Q: What does HSE06-D3(BJ)//r2SCAN+rVV10 give for the etch step (*Ge)(*GeF)2GeF + H2O(g) → (*Ge)(*GeF)2Ge(OH) + HF(g) (H2O replacing F) on F-terminated Ge(110) (one F per surface Ge atom) (1.36 nm² supercell) (remark: its k-points omit Γ, so the gap may be too wide)?
A: The calculated energy gap Eg of the thin slab with its surface states prior to the reaction is 2.43 eV, the energy of the highest occupied state of the initial slab, referenced to vacuum is -7.84 eV, the E_LUMO − E_vac of the slab before reaction is -5.41 eV, the calculated electronic band gap of the thin slab model at the end of the step, including surface states, with any evolved gas removed is 2.41 eV, the E_HOMO − E_vac of the slab (after the step, any gaseous product desorbed) is -7.70 eV and the E_LUMO of the reacted slab (E_vac = 0, any gas product removed) is -5.29 eV.

Task: estimate the HSE06-D3(BJ)//r2SCAN+rVV10 result for the reaction O-H* + GaCl3 → O-GaCl2* + HCl (first ligand exchange) on α-cristobalite SiO2(101) surface with 4.9 single silanol groups/nm² (1.63 nm² surface cell).
Answer: calculated initial band gap Eg of the thin slab with its surface states 7.75 eV, energy of the slab's highest occupied state with respect to vacuum prior to reaction -9.19 eV, vacuum-referenced LUMO level of the slab prior to the reaction -1.44 eV, calculated transition-state bandgap of the thin slab with surface states included 6.31 eV, calculated thin-slab band gap with surface states for the product surface after any gaseous product has desorbed 7.21 eV and E_HOMO − E_vac of the slab after the reaction step with any gaseous product removed -9.18 eV